DFT results

gaseous MoCpCl, name: chloro(cyclopentadienyl)molybdenum
functional: ωB97M-V//ωB97X-D3(BJ)
2S+1 (ground state): 3